Computed values

formula & case & method & remark & result \\
\hline
electron-attachment-induced fragmentation of vapor-phase MoF$_3$Cl into MoF$_3$⁻ and neutral Cl & - & r2SCAN-D4//ωB97X-D3(BJ) & not checked against measurements; a ground state's spin is unsure & thermodynamic energy threshold E$_{thr}$ at 0 K 2.35 eV \\
Si dangling bond (backed by three C) with added H near the interface of nitrided SiO2 on the polar faces of 4H-SiC & 0.7 Å into the 4H-SiC from interface 1, the Si face, (0001), of 4H-SiC against nitrided SiO2 & r2SCAN meta-GGA & one site in one model; a lower structure may be missing; the same calculation in HSE06 missed its lab check & passivation energy (negative if exothermic) relative to molecular H$_2$, for E$_F$ at the 4H-SiC mid-gap -1.55 eV \\
Cl on O's site in amorphous Ga-Zn oxide (Ga:Zn = 2:1) & at an O site originally bonded to Ga at 1.85 Å, Ga at 2.03 Å, Zn at 2.12 Å, Zn at 2.15 Å & DD-PBE0 & a learned potential made the glass; not checked against measurements; one site in one model & (1+/1-) charge transition level below the CBM 0.16 eV \\
WOCl$_3$/t-WSi$_2$(112) (Si-terminated) & - & detailed balance with unit sticking on rev-vdW-DF2 & this method missed its lab check on binding energies; the surface itself rearranges; some starts fell apart, so it may be short-lived & log10 of the desorption rate constant in s⁻¹ at 200 °C -12.4; log10 of the desorption rate constant in s⁻¹ at 300 °C -6.8; log10 of the desorption rate constant in s⁻¹ at 400 °C -3.0 \\
uncovered W(110) vs. NH$_2$/NH-terminated amorphous Si$_3$N$_4$ (4.3 and 4.3 per nm² respectively) & initial uptake of tetrakis(dimethylamido)hafnium after the inhibitor 1,3-diisopropylimidazol-2-ylidene (100 Pa; a layer with a one-molecule gap in each cell wherever it stays), P$_{prec}$ = 10 Pa & transition-state theory on optB88-vdW//r2SCAN+rVV10 (no better than guessing on published processes) & r2SCAN+rVV10 missed its lab check on sticking probabilities; first steps on ideal surfaces, not a film's selectivity; one patch of a glass that a learned potential made; the slab has a lower form; this approach missed its lab check on selectivity; uptake on W(110) may be too high & lg of the substrate-to-substrate uptake rate ratio, W(110) divided by Si$_3$N$_4$, T = 150 °C 0.3; lg of the substrate-to-substrate uptake rate ratio, W(110) divided by Si$_3$N$_4$, T = 250 °C 1.9; lg of the substrate-to-substrate uptake rate ratio, W(110) divided by Si$_3$N$_4$, T = 350 °C 3.3 \\
amorphous HfO2 with 6.7 OH per nm² & reaction O-[C3H9Si]* + Hf(NMe2)4 → O-Hf(NMe2)3* + [C3H9Si]NMe2 (Hf(NMe2)4 = tetrakis(dimethylamido)hafnium) at a full inhibitor layer of (dimethylamino)trimethylsilane (bound by SiMe3(NMe2) + H* → SiC3H9* + C2H7N; 2.5 per nm²), 1.19 nm² cell & rev-vdW-DF2//r2SCAN+rVV10 & not checked against measurements; an unconfirmed saddle; one patch of a glass that a learned potential made; other bonds change too & E$_{TS}$ − E(separated reactants) 1.14 eV; ΔE‡ (from the adsorbed state) 1.90 eV \\
MoO$_2$(CH$_3$)Cl + H → MoO$_2$Cl + CH$_4$ reaction with all species adsorbed on Mo(321) & - & harmonic transition-state theory on rev-vdW-DF2 & this method missed its lab check on barriers; the saddle is only one stage's, and another may be higher; DFT didn't follow the whole path & common logarithm of the rate constant of the forward reaction in s⁻¹ per site, at 200 °C and unit coverages -0.3; common logarithm of the rate constant of the forward reaction in s⁻¹ per site, at 300 °C and unit coverages 2.0; common logarithm of the rate constant of the forward reaction in s⁻¹ per site, at 400 °C and unit coverages 3.7; lg(k$_{rev}$/s⁻¹) at 300 °C, site-normalised, unit coverages 3.9 \\
gaseous Ta(NtBu)Cl⁻ & doublet, anion of: (tert-butylimido)chlorotantalum & ωB97X-D3(BJ) & - & interatomic distance d(Ta-N) 1.793 Å; interatomic distance d(Ta-Cl) 2.440 Å; θ_Cl-Ta-N 176 degrees \\